First-principles data

MgPb<sub>2</sub>SSe<sub>2</sub> (#164) by TM → hole eff. mass (directional harmonic avg.) 0.195 mₑ
LuAuO<sub>2</sub> (#194) by PBEsol → hole eff. mass (directional harmonic avg.) 0.643 mₑ, arithmetic mean of the Voigt and Reuss shear moduli 31.37 GPa, modulus of elasticity (Hill average) 87.25 GPa, c<sub>11</sub> 184.8 GPa, c<sub>12</sub> 68.30 GPa
Al4PAs3 (Amm2) by r2SCAN → hole eff. mass (directional harmonic avg.) 0.286 mₑ
RbCd<sub>4</sub>P<sub>2</sub>As (#123) by r2SCAN+SOC → hole eff. mass (directional harmonic avg.) 0.225 mₑ
MgCu<sub>2</sub>Te<sub>2</sub> (#166) by r2SCAN → hole eff. mass (directional harmonic avg.) 0.373 mₑ
CdIn<sub>4</sub>P<sub>4</sub>Se (#160) by PBEsol → hole eff. mass (directional harmonic avg.) 0.118 mₑ, arithmetic mean of the Voigt and Reuss shear moduli 28.13 GPa, modulus of elasticity (Hill average) 73.53 GPa, c<sub>11</sub> 107.7 GPa, c<sub>12</sub> 43.87 GPa
K<sub>2</sub>LiIrCl<sub>6</sub> (#87) by LDA (remark: doubtful) → hole eff. mass (directional harmonic avg.) 3.362 mₑ
KInCl<sub>4</sub> (#88) by r2SCAN+rVV10 (remark: doubtful) → hole eff. mass (directional harmonic avg.) 2.591 mₑ
Sb<sub>3</sub>AsO<sub>2</sub>S<sub>4</sub> (#8) by r2SCAN+D3(BJ) (remark: doubtful) → hole eff. mass (directional harmonic avg.) 1.433 mₑ
Mg<sub>2</sub>Cd<sub>2</sub>HgSe<sub>5</sub> (#44) by PBEsol → hole eff. mass (directional harmonic avg.) 0.255 mₑ, arithmetic mean of the Voigt and Reuss shear moduli 14.84 GPa, modulus of elasticity (Hill average) 40.48 GPa, Poisson's ratio from the Hill-averaged bulk and shear moduli 0.364, polycrystalline longitudinal sound velocity 3.633 km/s
Cs<sub>6</sub>Au<sub>2</sub>I<sub>3</sub>Br (#5) by WC (remark: doubtful) → hole eff. mass (directional harmonic avg.) 2.131 mₑ
MgPb<sub>2</sub>Zn<sub>2</sub>S<sub>5</sub> (#160) by PBEsol → hole eff. mass (directional harmonic avg.) 0.348 mₑ